CHNH2* dissociation into NH2* and CH* on the N/Ti-terminated TiN(100) surface by harmonic transition-state theory on rev-vdW-DF2 (remark: this method missed its lab check on barriers) -> log10 of the forward rate constant in s⁻¹ (200 °C) 4.3, log10 of the forward rate constant in s⁻¹ (300 °C) 6.0, log10 of the forward rate constant in s⁻¹ (400 °C) 7.2, log10 of the backward rate constant in s⁻¹ (300 °C, per site at unit coverages) 5.9
CH2C(O)CHC(CH2)O(ads) → CH2C(O)CHC(CH)O(ads) + H(ads) on the Rh(111) surface by harmonic transition-state theory on RPBE//rev-vdW-DF2 -> log10 of the forward rate constant in s⁻¹ (200 °C) 4.7, log10 of the forward rate constant in s⁻¹ (300 °C) 6.3, log10 of the forward rate constant in s⁻¹ (400 °C) 7.4, log10 of the backward rate constant in s⁻¹ (300 °C, per site at unit coverages) 7.6
reaction Al(CH3)2(Cp)* → Al(CH3)(Cp)* + CH3* on Al/Ni-terminated NiAl(110) by harmonic transition-state theory on RPBE//rev-vdW-DF2 (remark: the reactant is unbound in this method, so this means little) -> log10 of the forward rate constant in s⁻¹ (200 °C) 12.6, log10 of the forward rate constant in s⁻¹ (300 °C) 12.8, log10 of the forward rate constant in s⁻¹ (400 °C) 12.9
reaction Al(Me-amd)(C2H5)2* → Al(Me-amd)(C2H5)* + C2H5* on Al-terminated θ-CuAl2(001), Me-amd: N,N'-dimethylacetamidinate by harmonic transition-state theory on r2SCAN+rVV10//rev-vdW-DF2 (remark: the same calculation in rev-vdW-DF2 missed its lab check on barriers; the saddle has no imaginary mode on a rigid slab) -> log10 of the forward rate constant in s⁻¹ (200 °C) 5.7, log10 of the forward rate constant in s⁻¹ (300 °C) 6.7, log10 of the forward rate constant in s⁻¹ (400 °C) 7.4, log10 of the backward rate constant in s⁻¹ (300 °C, per site at unit coverages) 5.9, log10 of the reaction probability per collision from the gas (300 °C) 0.0
reaction AlH2(Cp)* → AlH2* + (Cp)* on Al/Rh-terminated RhAl(110) by harmonic transition-state theory on rev-vdW-DF2 (remark: this method missed its lab check on barriers) -> log10 of the forward rate constant in s⁻¹ (200 °C) 9.9, log10 of the forward rate constant in s⁻¹ (300 °C) 10.6, log10 of the forward rate constant in s⁻¹ (400 °C) 11.0, log10 of the backward rate constant in s⁻¹ (300 °C, per site at unit coverages) 10.3, log10 of the reaction probability per collision from the gas (300 °C) 0.0
HN(CH3)2(ads) → N(CH3)2(ads) + H(ads) on the Ir(111) surface by harmonic transition-state theory on RPBE//rev-vdW-DF2 -> log10 of the forward rate constant in s⁻¹ (200 °C) 3.0, log10 of the forward rate constant in s⁻¹ (300 °C) 4.8, log10 of the forward rate constant in s⁻¹ (400 °C) 6.1, log10 of the backward rate constant in s⁻¹ (300 °C, per site at unit coverages) 8.1, log10 of the reaction probability per collision from the gas (300 °C) -8.6
PO* → O* + P* on Ru(0001) by harmonic transition-state theory on optB88-vdW//rev-vdW-DF2 (remark: the same calculation in rev-vdW-DF2 missed its lab check on barriers) -> log10 of the forward rate constant in s⁻¹ (200 °C) 4.7, log10 of the forward rate constant in s⁻¹ (300 °C) 6.1, log10 of the forward rate constant in s⁻¹ (400 °C) 7.0, log10 of the backward rate constant in s⁻¹ (300 °C, per site at unit coverages) -0.3
the reaction N2H4* → NH2NH* + H* on Cu(111) by harmonic transition-state theory on rev-vdW-DF2 (remark: this method missed its lab check on barriers) -> log10 of the forward rate constant in s⁻¹ (200 °C) 0.7, log10 of the forward rate constant in s⁻¹ (300 °C) 2.7, log10 of the forward rate constant in s⁻¹ (400 °C) 4.1, log10 of the backward rate constant in s⁻¹ (300 °C, per site at unit coverages) 3.8, log10 of the reaction probability per collision from the gas (300 °C) -6.6
reaction Ru(CO)4* → Ru(CO)3* + CO* on Al-terminated RuAl(100) precovered with 3.7 C2H5 per nm², 1.07 nm² cell by harmonic transition-state theory on RPBE//rev-vdW-DF2 (remark: it may split as it lands; the layer rearranges into a higher form than its reference, and a lower one may exist; may be too fast, as any rise to the separated fragments isn't counted) -> log10 of the forward rate constant in s⁻¹ (200 °C) 11.4, log10 of the forward rate constant in s⁻¹ (300 °C) 11.6, log10 of the forward rate constant in s⁻¹ (400 °C) 11.7
the reaction CH2C* → CH2* + C* on Ni(111) by harmonic transition-state theory on optB88-vdW//rev-vdW-DF2 (remark: the same calculation in rev-vdW-DF2 missed its lab check on barriers) -> log10 of the forward rate constant in s⁻¹ (200 °C) -4.2, log10 of the forward rate constant in s⁻¹ (300 °C) -1.2, log10 of the forward rate constant in s⁻¹ (400 °C) 0.9, log10 of the backward rate constant in s⁻¹ (300 °C, per site at unit coverages) 5.7
the reaction CH3CH2CH2* → CH3CH2CH* + H* on Ni/Si-terminated NiSi(111) by harmonic transition-state theory on rev-vdW-DF2 (remark: this method missed its lab check on barriers; the barrier may be too low, as DFT didn't follow the whole path) -> log10 of the forward rate constant in s⁻¹ (200 °C) -0.2, log10 of the forward rate constant in s⁻¹ (300 °C) 2.1, log10 of the forward rate constant in s⁻¹ (400 °C) 3.7, log10 of the backward rate constant in s⁻¹ (300 °C, per site at unit coverages) 2.7
dissociation of adsorbed CH3O to adsorbed HCHO and H on Sc/Si-terminated ScSi(010) (unit cell with c < a < b) by harmonic transition-state theory on rev-vdW-DF2 (remark: this method missed its lab check on barriers) -> log10 of the forward rate constant in s⁻¹ (200 °C) 1.1, log10 of the forward rate constant in s⁻¹ (300 °C) 3.0, log10 of the forward rate constant in s⁻¹ (400 °C) 4.4, log10 of the backward rate constant in s⁻¹ (300 °C, per site at unit coverages) 6.7